Simulation summary

Crystal; Space group; Case; Method; Remark; Result
hexagonal SiC; P6_3mc, No. 186; 1/3[1-100](0001) slip, 6H polytype, glide set, 2% biaxial tensile strain; r2SCAN meta-GGA; not checked against measurements; "unstable stacking energy, atoms relaxed only perpendicular to the fault plane 2768 mJ/m²; fractional slip displacement at the energy maximum, relaxed only along the plane normal 0.5; maximum restoring stress, relaxation along the plane normal only 48.65 GPa; generalized stacking fault energy (GSFE) at the end of the slip path, relaxed only normal to the fault plane 2.1 mJ/m²"
hexagonal ZnO; P6_3mc, No. 186; 1/3[-12-10](10-10) slip, slip between atomic layers 1.86 Å apart, 2% in-plane biaxial compression; HSE06 on r2SCAN geometries; not checked against measurements; unstable stacking energy, atoms relaxed only perpendicular to the fault plane 1044 mJ/m²
cubic GaSb; F-43m, No. 216; 1/2[1-10](111) slip, shuffle set, free-electron concentration of 2×10²⁰ cm⁻³; PBEsol on r2SCAN geometries; not checked against measurements; unstable stacking energy, atoms relaxed only perpendicular to the fault plane 844 mJ/m²
GaP; P63mc; slip by 1/3[-1-123] on (11-22), between atomic planes 1.23 Å apart; r2SCAN meta-GGA; not checked against measurements; "unstable stacking energy, atoms relaxed only perpendicular to the fault plane 2131 mJ/m²; fractional slip displacement at the energy maximum, relaxed only along the plane normal 0.75; maximum restoring stress, relaxation along the plane normal only 20.36 GPa"